Simulation summary

Q: What does r2SCAN meta-GGA give for the (311) surface of DyPtSb in F-43m (ending in half a plane of Dy over Sb, from the bulk band edges) (remark: 4f levels left out)?
A: The ionization energy is 3.1 eV.

Q: What does r2SCAN meta-GGA give for the (01-12) surface of Ba4PtO6 in R-3c (a half layer of Ba termination above O, from the bulk band edges) (remark: The ionisation energy lies outside the usual range, so it may be wrong)?
A: The ionization energy is 1.1 eV.

Q: What does r²SCAN+U give for the (010) surface of weberite-type Na2NiCrF7 (NiF (out of NaNiF) termination above 2 F, from the bulk band edges)?
A: The ionization energy is 6.1 eV.

Q: What does HSE06 hybrid DFT give for the (0001) surface of ScAl2F9 in P-3m1 (a half layer of F termination above Al, from the bulk band edges)?
A: The ionization energy is 12.8 eV.

Q: What does r2SCAN meta-GGA give for the (102) surface of MgZn2BeO4 in I-42m (O termination above MgZn2BeO2, from the bulk band edges)?
A: The ionization energy is 6.1 eV.

Q: What does r2SCAN meta-GGA give for the (001) surface of ErZnAsO in P4/nmm (ending in half a plane of Zn over As, from the bulk band edges) (remark: 4f levels left out)?
A: The ionization energy is 4.8 eV.

Task: estimate the r2SCAN meta-GGA result for the (311) surface of VRuAs in F-43m (V termination above As, from the bulk band edges).
Answer: ionization energy 4.8 eV

Task: estimate the HSE06 hybrid DFT result for the (110) surface of α-ZnP2O6 in C2/c (ending in O over P, from the bulk band edges).
Answer: ionization energy 11.5 eV